Within r2SCAN, Ca₂Pd₆P [C2/m] is found to have an ε′(633 nm) of -2.1 and an absorptive part ε2 of the complex permittivity for 633 nm light of 16.